DFT results

3C-SiC (F-43m, #216), Au_Si center, N↑ − N↓ equivalent to 1 μB at q = +2 and 2 μB at q = +1; DD-r2SCAN (remark: such values missed their lab check); luminescence band width at 0 K for capture of an electron by the defect with charge +2: 0.31 eV